Calculated properties

monoclinic Li2BeSiO4 (Pc)
functional: a photodiode's simulation (drift-diffusion, with HSE06's gap and AMSET on r2SCAN's bands)
product of 3 dB bandwidth and QE: 0.00 GHz

trigonal HfZr2Se6 (P-3m1)
functional: r2SCAN+rVV10
bulk modulus B0: 35 GPa

monoclinic Nb8InC4 (C2/m)
functional: r2SCAN
room-temperature resistivity: 67.8 uOhm cm

tetragonal BeSiP2 (I-42d)
functional: phonons at Γ and the response to a field (r2SCAN)
static dielectric constant εs (AMSET input): 9.8
effective polar optical phonon energy: 65 meV